Simulation summary

With r2SCANh, we obtain for orthorhombic Zn<sub>4</sub>Se<sub>3</sub>Te (space group Pmm2) a calculated width of the largest electronic gap close to E<sub>F</sub> of 2.204 eV and a calculated energy gap between occupied and unoccupied states of 2.204 eV. With BEEF-vdW, we obtain for the (100) surface of Y2RuF2 (space group I4/mmm) (7.0 Å film) a calculated band-gap energy of 0.00 eV. Calculations on W2CrPdN (space group P4/mmm) with MACE-MPA-0 (machine-learned potential) yield a volume per atom of 13.1 A^3/atom. With WC, we obtain for the (010) surface of α-Cu<sub>2</sub>V<sub>2</sub>O<sub>7</sub> (10.2 Å thin film) (remark: not the ground state) a maximum local spin moment of 0.499 μ_B. Calculations on the (100) surface of orthorhombic In<sub>5</sub>PAs<sub>2</sub>Sb<sub>2</sub> (space group Imm2) (6.6 Å thin film) with LDA (remark: doubtful: it includes the strain energy of another functional's geometry) yield a γ<sub>surf</sub> of 0.62 J m⁻². With r²SCAN, we obtain for the (110) surface of CuPtSb (space group F-43m) (10.7 Å film) a calculated band-gap energy of 0.00 eV. With PET-OMAD-S (machine-learned potential), we obtain for a neutral vacancy on the palladium sublattice in rhombohedral Sr<sub>2</sub>PtPd<sub>3</sub> (space group R-3m) (24-site supercell, all Δμ = 0 relative to the elemental phases) an energy of formation of 1.77 eV. With HSE06, we obtain for I substituting for Te (4-fold site) in Rh3Te8 (space group R-3) (1 in 24) (remark: doubtful: it includes the strain energy of another functional's geometry) a substitution energy E<sub>sub</sub> of 0.88 eV. With r2SCAN+D3(BJ), we obtain for a neutral vacancy on the vanadium sublattice (next to 6 S) in trigonal W<sub>2</sub>V<sub>2</sub>S<sub>5</sub>Se<sub>3</sub> (space group P3m1) (supercell of 36 atoms) (remark: doubtful: the k-mesh, or the interpolation on it, may be too coarse) a near-E<sub>F</sub> spin polarization of -4.07 % and a net spin magnetization integrated over the cell of 3.542 μ_B. With PBEsol, we obtain for rhombohedral YMn3AlGa3O12 (space group R-3) (remark: not the ground state; doubtful) an average electron effective mass of 1.49 m_0. Calculations on an iron dopant on a cobalt site in rhombohedral Sr<sub>3</sub>CoPtO<sub>6</sub> (space group R-3c) (1/4 substitution) with PBEsol+DMFT yield a highest long-lived on-site d-electron moment in the paramagnetic (PM) phase of 3.824 μ_B and a max. d-shell μ<sub>inst</sub> of 3.847 μ_B. With r²SCAN, we obtain for HfMoO5 (space group Pm) a mean interatomic distance between molybdenum and its 6 nearest neighbouring atoms of 1.974 angstrom. Calculations on the (100) surface of orthorhombic Sr<sub>2</sub>Cu<sub>2</sub>Zn (space group Immm) (4.2 Å thin film) with LDA (remark: doubtful) yield a workfunction of 2.73 eV. Calculations on orthorhombic Ga<sub>5</sub>N<sub>2</sub>P<sub>2</sub>As (space group Imm2) with PET-MAD-S 1.6+D3(BJ) (machine-learned potential) (remark: without LO-TO splitting) yield an ω<sub>max</sub>(Γ) of 537 cm⁻¹. Calculations on the (001) surface of SnGe2 (space group I41/amd) (13.5 Å film, hydrogen-capped) with PBEsol yield a valence band maximum below the vacuum level of 4.45 eV. With optB88-vdW, we obtain for monoclinic AgMnO<sub>2</sub> (space group C2/m) (remark: not the ground state; doubtful: the moment doesn't fit the electron count, so bands are partly filled on this k-mesh) a maximum local spin moment of 3.626 μ_B.